DFT results

compound; symmetry; functional; ΔH_f [eV/atom]
La2AsF2Cl; P4mm, no. 99; PET-MAD-S 1.6 (machine-learned potential); -3.2
Ba3ScFeO6; R-3c, no. 167; PBE+U; -3.0